DFT results

* ordered Sc0.5In0.25Ga0.25N (space group P3m1, #156): evGW0@r2SCAN computed VBM–CBM gap 2.54 eV